First-principles data

## AsGa₃In₃N₅ (space group No. 156), P incorporated on the N sublattice (site 2 of 5), substitution level 1/20
PBEsol+D3 results
remark: doubtful: it includes the strain energy of another functional's geometry
ΔE_sub: 1.50 eV

## Sn₂SrTe₃ (space group No. 164), (112̄0) surface plane, film thickness 6.8 Å
HSE06 results
computed minimum direct energy gap: 0.711 eV

## ORbTl (space group No. 12), (110) surface plane, film thickness 10.6 Å
PBEsol results
valence band maximum below the vacuum level: 2.95 eV

## Cd4HgSTe4 (space group R3m), (11-20) surface, 9.0 Å film
LDA results
EA: 4.42 eV

## Au₂Ba₅Rh (space group No. 55), (010) surface plane, film thickness 13.4 Å
HSE06 results
remark: doubtful: it includes the strain energy of another functional's geometry
γ_surf: 0.20 J/m^2

## stannite-type CZGeSe, Ga incorporated on the Cu sublattice, substitution level 1/8
r2SCAN results
ΔE_sub: 0.77 eV

## InNTi₂ (space group No. 166), (112̄0) surface plane, film thickness 4.6 Å
PBEsol results
DOS within ~0.2 eV of EF: 0.524 states/eV per atom

## Hf2Ni2Zn3 (space group C2/m), (100) surface, 8.2 Å film
PBEsol results
E_vac − EF: 3.90 eV

## AlLuNY₂ (space group No. 123)
MACE-MPA-0 (machine-learned potential) results
volume: 21.3 Å^3/atom

## BaPdSe₂ (space group No. 63)
WC results
volume: 27.9 Å^3/atom

## Ca4Mg (space group P-421c), (001) surface, 7.7 Å film
PBEsol results
computed electronic band gap: 0.00 eV

## IrRuScZr (space group No. 216), (110) surface plane, film thickness 4.5 Å
r2SCAN+SOC results
DOS within ~0.2 eV of EF: 0.470 states/eV per atom

## MoSi₂W (space group No. 99)
HSEsol results
DOS within ~0.2 eV of EF: 0.255 states/eV per atom
⟨vF⟩: 4.665 10⁵ m/s

## Ta2Mo2Se7Te (space group Pm), neutral Mo vacancy (next to 5 Se and 1 Te), 24-atom cell
HSE12s results
DOS within ~0.4 eV of EF: 0.321 states/eV per atom

## F₆HfV (space group No. 225), Cl incorporated on the F sublattice, dopant: Cl, 16.7%
PBEsol+DMFT results
largest persistent d-electron local moment in the paramagnet: 2.963 Bohr magnetons
max. d-shell μ_inst: 2.998 Bohr magnetons

## NbFeB4 (space group P6/mmm), neutral Fe vacancy, 24-atom cell, from the pure elements
PBEsol results
formation energy: 0.26 eV

## HfLiN₃Zr (space group No. 12)
LDA results
directional harmonic mean hole mass ⟨1/mh*⟩⁻¹: 0.750 m_0

## orthorhombic barium vanadium trisulfide, (010) surface plane, film thickness 17.1 Å
HSEsol results
highest spin magnetic moment among all atomic sites: 1.079 Bohr magnetons

## In₄N₃P (space group No. 156), neutral N vacancy (site 2 of 3), 32 atoms per supercell
v2-sregTM results
DOS within ~0.4 eV of EF: 0.136 states/eV per atom

## Y3Al4Ge2 (space group P31m), As substituting for Ge, 1 in 6
HSE06 results
ΔE_sub: -0.46 eV

## Yb3Cu4Si4 (space group C2/m), Bi substituting for Si (6-fold site), 1 in 12
PBEsol results
remark: doubtful: two programs disagree under PBEsol
DOS within ~0.4 eV of EF: 3.428 states/eV per atom

## SSbSc₂ (space group No. 160)
r2SCAN results
volume: 21.4 Å^3/atom

## IrMgPtSc (space group No. 99), Zn incorporated on the Mg sublattice, substitution level 1/8
PBEsol results
DOS within ~0.4 eV of EF: 0.262 states/eV per atom

## pentaniobium trisilicide (space group No. 69), Sc incorporated on the Nb sublattice (4-fold site), substitution level 1/20
PBEsol results
DOS within ~0.4 eV of EF: 0.385 states/eV per atom